Computed values

r²SCAN+D3(BJ)-ATM gives BaSrLa4Cd2O10 (space group I422) (at the lattice parameters of BaSrLa4Zn2O10) a lowest zone-center optical phonon frequency (negative if imaginary) of 34.66 cm^-1, an average high-frequency dielectric constant of 4.582, a zero-frequency electronic refractive index (directional average) of 2.140 and a birefringence n_∥ − n_⊥ relative to the optic axis of -0.028.
HSE06+D3(BJ) predicts that HfTe2Se (space group P21/m) has a density of electronic states g(E) within roughly 0.4 eV on either side of the Fermi level of 0.173 states/eV per atom and a mixing enthalpy with respect to P21/m HfSe3 and P21/m HfTe3 of -7.949 meV/atom.
r2SCAN predicts that Mg3CdO4 (space group Cmmm) (remark: doubtful) has a hole effective mass (harmonic mean over directions) of 1.371 m_0.
HSE06 predicts that TaCuAl4 (space group P4/mmm) has a density of electronic states g(E) within roughly 0.2 eV on either side of the Fermi level of 0.401 states/eV per atom.